{"formula": "orthorhombic SrBi2Ta2O9", "sg": "Cmc21", "case": "nitrogen interstitial", "xc": "r²SCAN with HSE06 band edges", "remark": "a lower state may be missing", "maximum stable charge state [e]": 5, "minimum stable charge q_min [e]": -3}
{"formula": "bare WC(0001), ending in W", "case": "ordered monolayer of the carboxylic acid C7H6O2 (R-COOH → RCOO* + ½ H2, R = phenyl), 4.55 molecules per nm², 2 per cell", "xc": "r²SCAN+rVV10 on rev-vdW-DF2 geometries", "remark": "this kind of calculation missed its lab check; such changes were mostly too negative", "work function difference (coated minus uncoated) [eV]": -2.07}
{"formula": "bare (110) face of In0.5Ga0.5As", "case": "surface As atom (bonded to 2 Ga and In, and to C of the adsorbate; 0.4 Å below the adsorbate-free surface's top heavy atom) beside intact adsorbed hexafluoroacetylacetone (enol), θ = 0.69 nm⁻²", "xc": "r²SCAN+rVV10", "remark": "the alloy is an ordered stand-in", "shortest As–Ga bond [angstrom]": 2.48, "longest As–Ga bond length [angstrom]": 2.52, "bond distance R(As–In) [angstrom]": 2.66, "length of the As-C bond to the adsorbed species [angstrom]": 2.12}
{"formula": "amorphous oxide of Ga and Zn in the atomic ratio 1:5", "case": "O atom (bonded to 2 Ga and 1 Zn; 2.91 Å from the defect) at interstitial H (charge -1; as H on metal; nearest metals Zn at 1.6 Å, Zn at 1.7 Å, Zn at 2.8 Å, Zn at 3.1 Å and Zn at 3.2 Å)", "xc": "DFT-r2SCAN", "remark": "not checked against measurements; a learned potential made the glass; usually not the lowest form at this charge; includes a lasting rearrangement of the glass; without the cell's charged background, about 0.2 eV higher per unit of positive charge; with the core hole its sign may differ", "ΔEB(O 1s, initial state) with respect to the pristine-film O average [eV]": -0.09, "ΔEB(O 1s, initial state) with respect to the same site in the defect-free cell [eV]": 0.09}
{"formula": "bare β-Si3N4(0001)", "case": "band of the rock of CH3 bonded to N (mixed with the antisymmetric N-C stretch of CH3 bonded to N; the 3rd highest in wavenumber of 3 such; one mode per cell) at the reacting site after the step SiMe3(NMe2) → SiMe3* + NMe2*, 1.5 nm² cell", "xc": "r²SCAN+rVV10", "remark": "not checked against measurements; the product may have lower forms", "infrared intensity per cell for polarization perpendicular to the surface [km/mol]": 0.0}
{"formula": "Cl/Ru(10-10) with 6.5 Cl atoms nm⁻² adsorbed on the originally clean surface", "case": "in-plane supercell area: 0.92 nm2", "xc": "r²SCAN+rVV10", "remark": "r2SCAN+rVV10's magnetism here may be an artefact", "initial-state mean Bader charge of the surface ruthenium atoms that go on to bond 1 added Cl [e]": -0.04, "mean net atomic charge (Bader) after modification, surface Ru with 1 added Cl neighbours [e]": 0.14, "mean interatomic distance, prior to modification, along the Ru–Ru back bonds that stay intact, for surface Ru binding 1 added Cl [angstrom]": 2.635, "mean interatomic distance along intact Ru–Ru back bonds in the modified surface, for surface Ru binding 1 added Cl [angstrom]": 2.642}
{"formula": "cubic diamond (C)", "case": "complex of interstitial carbon and substitutional aluminum, lowest-energy structure taken separately for each charge", "xc": "DFT-r2SCAN", "remark": "the spin is unsure", "ΔV_rel (q = -1, EF = EV) [Å³]": 20.9, "relaxation volume for q = -1, EF at the CBM [Å³]": 20.1, "minimum dE_f/dε over defect orientations for biaxial tensile strain in the (001) plane, q = -1, EF at the VBM [meV/%]": -1244, "maximum dE_f/dε over defect orientations for biaxial tensile strain in the (001) plane, q = -1, EF at the VBM [meV/%]": -668, "minimum ∂E_form/∂ε over orientations, uniaxial tension along [110] with lateral relaxation, charge state -1, Fermi level at Ev [meV/%]": -681, "upper limit over orientations of the formation energy vs. tensile strain slope, uniaxial stress along [110], charge -1, Fermi energy at the valence band edge [meV/%]": -307}
{"formula": "a Si vacancy with added 2 H near the interface of SiO2 on Si0.75Ge0.25(001) strained to Si", "case": "3.5 Å into the Si0.75Ge0.25 from interface 1", "xc": "DFT-r2SCAN", "remark": "one site in one model; a nearby site is lower; a lower state of another sort isn't counted; includes a wider rearrangement of the stack; not checked against measurements", "total binding energy with respect to 2 isolated H atoms (positive = stable), with the charge state held at 0 [eV]": 6.13, "total binding energy with respect to 2 isolated H atoms (positive = stable), with the charge state held at -1 [eV]": 6.01, "binding energy vs. 2 free H atoms (bound if > 0), Fermi energy at the valence-band maximum of Si0.75Ge0.25 [eV]": 6.13, "binding energy of 2 H atoms with respect to free atoms, positive for bound, Fermi level at the middle of the Si0.75Ge0.25 band gap [eV]": 6.08}
{"formula": "SiF4 on C-type (bixbyite) In2O3(111) after fluorination to 3.4 bridging F per square nanometre", "case": "coverage 0.56 × 10¹⁴ cm⁻², molecular state", "xc": "ωB97M-V//r²SCAN+rVV10", "remark": "not checked against measurements; a bond of the surface opens", "E_slab+ads − E_slab − E_ads,free [eV]": -1.15}
{"formula": "bare Si0.5Ge0.5(100) slab with surface dimers buckled in a p(2 × 2) pattern", "case": "Si atom (bonded to 3 Cl and Si) of intact adsorbed Si2Cl6, θ = 0.82 nm⁻²", "xc": "HSE06 ΔSCF on r²SCAN+rVV10 geometries", "remark": "its lab check passed, but had no case like this; one random arrangement of the alloy; at best metastable, as a reacted form is lower", "EB(Si 2p3/2) (adsorbate-free surface E_vac = 0, calibrated to one experimental line) [eV]": 106.97, "Si 2p3/2 core-level shift with respect to the substrate line [eV]": 2.74}
{"formula": "amorphous In-Ga-Zn oxide (In:Ga:Zn = 5:1:6)", "case": "Ga atom (bonded to 4 O; 3.88 Å from the defect) at an O vacancy with one H 2.6 Å away (charge -1; as H on metal; the missing O was bonded to 2 In and 2 Zn; the metals nearest to the vacant site are In at 1.6 Å, In at 1.9 Å, Zn at 2.6 Å, Zn at 2.7 Å and Zn at 2.9 Å)", "xc": "LAK on r²SCAN geometries", "remark": "such values missed their lab check; a learned potential made the glass; it may ionize in a larger cell; metals trap two of the electrons, and in HSE06 such forms are almost never as stable as charge +1", "nuclear quadrupole coupling constant C_Q of ⁷¹Ga [MHz]": 20.7}
{"formula": "amorphous oxide of In and Zn in the atomic ratio 1:1", "case": "O atom (bonded to 2 In and 1 Zn; to 3 In and 1 Zn without the defect; 3.04 Å from the defect) at an O vacancy holding one H (charge -1; as H on metal; the missing O was bonded to 3 In; nearest metals In at 2.1 Å, In at 2.2 Å, In at 2.3 Å, Zn at 3.1 Å and Zn at 3.2 Å)", "xc": "DFT-r2SCAN", "remark": "such values missed their lab check; a learned potential made the glass; it may ionize in a larger cell; metals trap two of the electrons, and in HSE06 such forms are almost never as stable as charge +1", "C_Q (e²qQ/h) of ¹⁷O [MHz]": 1.63, "EFG asymmetry parameter η": 0.40}